r2SCAN meta-GGA gives rhombohedral ErLiSe2 (#166) an α_e of 1.61, an electron-polaron binding energy E_b of 54 meV, an effective mass of the electron polaron of 0.61 m0, a hole–LO-phonon Fröhlich coupling α_h of 2.30, a hole polaron stabilization energy of 77 meV and a polaron effective mass m_p* (holes) of 1.5 m0. r2SCAN+rVV10 and r2SCAN predicts that GaTe (R-3m) has an α_e of 0.226, an electron-polaron binding energy E_b of 5.6 meV, an effective mass of the electron polaron of 0.25 m0, a hole–LO-phonon Fröhlich coupling α_h of 0.267, a hole polaron stabilization energy of 6.7 meV and a polaron effective mass m_p* (holes) of 0.24 m0. r2SCAN meta-GGA gives PdO2 (Pnnm) an α_e of 0.083, an electron-polaron binding energy E_b of 5.1 meV, an effective mass of the electron polaron of 1.7 m0, a hole–LO-phonon Fröhlich coupling α_h of 0.065, a hole polaron stabilization energy of 4.2 meV and a polaron effective mass m_p* (holes) of 1.2 m0. r2SCAN meta-GGA predicts that orthorhombic Ba5B3O9CN (#20) has an α_e of 17.2, a hole–LO-phonon Fröhlich coupling α_h of 7.94 and an effective LO phonon energy ħω_LO of 41 meV. r2SCAN meta-GGA predicts that monoclinic MoYN3 (#11) has an α_e of 1.18, an electron-polaron binding energy E_b of 89 meV, an effective mass of the electron polaron of 1.2 m0, a hole–LO-phonon Fröhlich coupling α_h of 1.24, a hole polaron stabilization energy of 93 meV and an effective LO phonon energy ħω_LO of 74 meV. r2SCAN+rVV10 and r2SCAN predicts that rhombohedral hafnium disulfide (#166) has an α_e of 1.40, an electron-polaron binding energy E_b of 50 meV, an effective mass of the electron polaron of 0.66 m0, a hole–LO-phonon Fröhlich coupling α_h of 1.78, a hole polaron stabilization energy of 67 meV and a polaron effective mass m_p* (holes) of 1.2 m0. r2SCAN+rVV10 and r2SCAN predicts that orthorhombic MgCaSrSbP (#36) has an α_e of 0.835, an electron-polaron binding energy E_b of 24 meV, an effective mass of the electron polaron of 0.41 m0, a hole–LO-phonon Fröhlich coupling α_h of 1.09, a hole polaron stabilization energy of 31 meV and a polaron effective mass m_p* (holes) of 0.70 m0. r2SCAN+rVV10 and r2SCAN gives tetragonal rubidium hexabromotellurate an α_e of 2.57, an electron-polaron binding energy E_b of 43 meV, an effective mass of the electron polaron of 0.76 m0, a hole–LO-phonon Fröhlich coupling α_h of 5.01, a hole polaron stabilization energy of 87 meV and an effective LO phonon energy ħω_LO of 16 meV.